First-principles data

AM05 run on hcp Tb (remark: 4f moments left out) finished: spin magnetic moment of Tb = 0.00 μ_B; vs experimental value: ordered moment = 9.5 μB (hcp, for Tb, neutron diffraction)